G0W0 from r2SCAN predicts that monoclinic Ti<sub>4</sub>C<sub>3</sub> (C2/m) (start: r²SCAN) has a lifetime of electrons at 2 eV by G0W0 of 6.2 fs, an inelastic mean free path of electrons at 2 eV by G0W0 of 1.6 nm, a lifetime of holes at 2 eV by G0W0 of 10.6 fs, an inelastic mean free path of holes at 2 eV by G0W0 of 2.7 nm and an inelastic mean free path of electrons at 5 eV by G0W0 of 0.3 nm. DFT-r2SCAN predicts that TiRuO4 (P21/c) has a formation energy of -2.23 eV per atom. DFT-r2SCAN predicts that NiPb2 (P42/mnm) has a formation energy of 0.07 eV per atom. r2SCAN+rVV10 gives CsNa2Sn3Sb3 (P3m1) a shear modulus of 16 GPa and a Young's modulus of 39 GPa.